Calculated properties

| Compound | Symmetry | System | Method | Work function Φ [eV] |
|---|---|---|---|---|
| CoNiSi2 | P4/mmm | (110) surface, 9.8 Å film | DFT (PBE) | 4.7 |